According to r2SCAN, monoclinic MnAu$_{4}$Al (space group C2/m) has a Mn 3d orbital occupancy per atom of 5.5, a band center ε_3d − E$_{F}$ of occupied Mn states of -3.44 eV, an Au 5d orbital occupancy per atom of 9.7, a band center ε_5d − E$_{F}$ of occupied Au states of -5.08 eV, an Al 3p orbital occupancy per atom of 2.5 and a band center ε_3p − E$_{F}$ of occupied Al states of -4.71 eV.
At the r2SCAN level, tetragonal ScZr$_{12}$Al$_{3}$ (space group P4/mmm) shows a Sc 3d orbital occupancy per atom of 1.7, a band center ε_3d − E$_{F}$ of occupied Sc states of -1.21 eV, a Zr 4d orbital occupancy per atom of 3.1, a band center ε_4d − E$_{F}$ of occupied Zr states of -1.46 eV, an Al 3p orbital occupancy per atom of 2.4 and a band center ε_3p − E$_{F}$ of occupied Al states of -2.26 eV.
According to r²SCAN+U, tetragonal BaYCuCoO$_{5}$ (space group P4mm) has a Co 3d orbital occupancy per atom of 6.9, a barycentre of the filled part of the Co 3d band referenced to the valence band edge E$_{v}$ of -4.59 eV, an O 2p orbital occupancy per atom of 5.1 and a barycentre of the filled part of the O 2p band referenced to the valence band edge E$_{v}$ of -2.69 eV.
At the r2SCAN level, Y2NiPt4Al3 (space group P-4m2) shows an Y 4d orbital occupancy per atom of 2.0, a band center ε_4d − E$_{F}$ of occupied Y states of -2.85 eV, a Ni 3d orbital occupancy per atom of 8.9, a band center ε_3d − E$_{F}$ of occupied Ni states of -1.41 eV, a Pt 5d orbital occupancy per atom of 9.0 and a band center ε_5d − E$_{F}$ of occupied Pt states of -4.04 eV.
At the r²SCAN+rVV10 level, Lu2MgSe4 (space group Fd-3m) shows a Lu 5d orbital occupancy per atom of 1.8, a Lu 4f orbital occupancy per atom of 14, a barycentre of the filled part of the Lu 4f band referenced to the valence band edge E$_{v}$ of -4.12 eV, a Se 4p orbital occupancy per atom of 4.9 and a barycentre of the filled part of the Se 4p band referenced to the valence band edge E$_{v}$ of -1.96 eV.
According to r2SCAN, tetragonal Ni$_{5}$GeSb (space group P4/mmm) has a Ni 3d orbital occupancy per atom of 8.9, a band center ε_3d − E$_{F}$ of occupied Ni states of -2.14 eV, a Ge 4s orbital occupancy per atom of 1.5, a band center ε_4s − E$_{F}$ of occupied Ge states of -10.27 eV, a Ge 4p orbital occupancy per atom of 3.2 and a band center ε_4p − E$_{F}$ of occupied Ge states of -5.06 eV.
At the r2SCAN level, rhombohedral Ba$_{2}$Ca$_{5}$ (space group R$\bar{3}$m) shows a Ba 5p orbital occupancy per atom of 6.0 and a band center ε_5p − E$_{F}$ of occupied Ba states of -14.37 eV.
At the r2SCAN level, hexagonal Hf$_{6}$GeBi$_{2}$ (space group P$\bar{6}$2m) shows a Bi 6s orbital occupancy per atom of 1.5, a band center ε_6s − E$_{F}$ of occupied Bi states of -12.54 eV, a Bi 6p orbital occupancy per atom of 3.6 and a band center ε_6p − E$_{F}$ of occupied Bi states of -4.31 eV.